DFT results

thermal ALD of PtSi on Si-terminated PtSi(011) (b < a < c setting) using PtCl2(CO)2 followed by SiH3N(CH3)2, doses: 10 Pa for 2 s then 100 Pa for 10 s, with 5 s purges
functional: a mean-field microkinetic model on RPBE//rev-vdW-DF2 (worse than guessing on published processes)
remark: this model missed its lab check; growth from the precursor alone may be false; the model has no sink for the precursor's carbon, so any that stays limits growth; some by-products' volatility is assumed; saturation is unsure, as dense layers rebuild the surface; no growth of PtSi; that may be false, as this functional puts deposition too far uphill; not yet steady
net Pt gain per ALD cycle at a substrate temperature of 100 °C: 0.00 atoms/nm²
net Si gain per ALD cycle at a substrate temperature of 100 °C: -0.0084 atoms/nm²
net Pt gain per ALD cycle at a substrate temperature of 300 °C: 0.058 atoms/nm²
net Si gain per ALD cycle at a substrate temperature of 300 °C: 0.077 atoms/nm²